hexagonal Sc2In (P-62m) / r2SCAN / real permittivity ε′ at 633 nm -2.1 / imaginary permittivity ε″ at 633 nm 15
triclinic C20H10ClFN2O (P-1) / r2SCAN+rVV10 / occupation n_2p per N atom 3.4 / VBM-referenced center of mass of the occupied N 2p partial DOS -4.73 eV / occupation n_3p per Cl atom 5.1 / VBM-referenced center of mass of the occupied Cl 3p partial DOS -3.80 eV / occupation n_2p per F atom 5.2 / VBM-referenced center of mass of the occupied F 2p partial DOS -6.27 eV
cubic Dy3InN (Pm-3m) / r2SCAN / ΔHf -1.20 eV/atom
monoclinic ordered ZrTe0.5S1.5 (C2/m) / r2SCAN+rVV10 / elastic constant C44 38.6 GPa / elastic constant C55 23.1 GPa / elastic constant C66 14.6 GPa / elastic constant C15 -8.5 GPa / elastic constant C25 -6.5 GPa / elastic constant C35 -31.2 GPa
cubic Cu3ZrSe4 (P-43m) / r2SCAN / Vzz(Cu) -0.06 ×10²¹ V/m² / Cu-site field-gradient asymmetry parameter 0.00 / abs(CQ) for Cu 0.310 MHz / max. NQR freq. (Cu) 0.155 MHz / Vzz(Zr) 0.00 ×10²¹ V/m² / Vzz(Se) -16.4 ×10²¹ V/m²
triclinic Sm3Re2O9 (P-1) / r2SCAN / energy offset between the first and second valence bands 0.90 eV
Hf2MnAg (P4/mmm) / r2SCAN / free-carrier plasma energy without interband screening 3.97 eV / lowest bare plasma energy over all polarisations 3.91 eV / energy of the lowest plasmon mode 13.18 eV / solar-weighted absorptance of an optically thick sample 46 % / daylight transmittance of a 10 nm film 23 % / bandwidth of hyperbolic dispersion 0.00 eV
K3NpTi2Te6 (C2/m) / r2SCAN+rVV10 / mean atomic volume 32.4 Å3/atom
rhombohedral La3Y3ScSe8 (R-3m) / r2SCAN+rVV10 / imaginary part of the interband dielectric function at 0.5 eV 16 / imaginary part of the interband dielectric function at 0.75 eV 10 / imaginary part of the interband dielectric function at 1 eV 3.9 / imaginary part of the interband dielectric function at 1.25 eV 1.8 / imaginary part of the interband dielectric function at 1.5 eV 1.2 / imaginary part of the interband dielectric function at 2 eV 2.3
cubic AgAlCr4S8 (F-43m) / r2SCAN / Vzz(Ag) 0.22 ×10²¹ V/m² / Ag-site field-gradient asymmetry parameter 0.00 / Vzz(Al) 0.095 ×10²¹ V/m² / Al-site field-gradient asymmetry parameter 0.00 / abs(CQ) for Al 0.337 MHz / max. NQR freq. (Al) 0.101 MHz
rhombohedral Hf2Pt3Au3 (R32) / r2SCAN / ratio of absorption cross-section to particle volume for a small sphere suspended in water at wavelengths of 400 to 700 nm 11 μm²/μm³ / ratio of absorption cross-section to particle volume for a small sphere suspended in water at wavelengths of 700 to 1350 nm 5.2 μm²/μm³
Hf2Mn12P7 (P-6) / r2SCAN / net spin moment 0.00 μB per atom
trigonal SrRhSbO6 (P312) / r2SCAN / mean Sr Bader volume 17.8 Å³ / mean Rh Bader volume 10.3 Å³ / mean Sb Bader volume 9.2 Å³ / mean O Bader volume 15.1 Å³
monoclinic Sr2ZnIn2 (C2/m) / r2SCAN / CIE L* 78 / CIE 1976 a* coordinate 3 / CIE b* 3 / chroma (C*ab) 4
tetragonal Ba2SrCaAu (P4/mmm) / r2SCAN / reflectivity at 450 nm 53 % / reflectivity at 550 nm 59 % / reflectivity at 633 nm 69 % / reflectivity at 650 nm 70 %
monoclinic VSb(SeO3)4 (P21/c) / r2SCAN / elastic constant C46 0.2 GPa